Simulation summary

rev-vdW-DF2 predicts that atomic H adsorbed on Mo(110) precovered with 1.7 PhEt per nm² (1.75 nm² cell, PhEt: ethylbenzene) (remark: this method missed its lab check on clean surfaces; the search may have missed a lower arrangement of the layer) has a ΔEf (vs. H2(g)) of -0.71 eV.
optB88-vdW//rev-vdW-DF2 gives atomic hydrogen adsorbed on ruthenium (0001) with oxygen preadsorbed at 9.8 atoms/nm² (surface cell area 1.02 nm²) (remark: the same calculation in rev-vdW-DF2 missed its lab check on clean surfaces) a ΔEf (vs. H2(g)) of -0.13 eV and an E_ads − E_ads(clean surface), positive if weaker of 0.42 eV.